Simulation summary

PBEsol predicts that a film with its surfaces parallel to the (110) planes of TiMnIrZn (about 8 Å thick, with Hf for the outermost Ti) has a mean nearest-neighbour distance of 2.553 Å, a vertical height h between the lowest and highest atoms of 7.373 Å and a substituent–host nearest-neighbor distance in the film of 2.596 Å.
r2SCAN predicts that the (110) facet of CoPtNi₃Al₃ [P4mm] (6.0 Å film) has a mean nearest-neighbour distance of 2.408 Å, a film thickness measured between the outermost atomic centers of 4.319 Å and a shortest interatomic distance of 2.329 Å.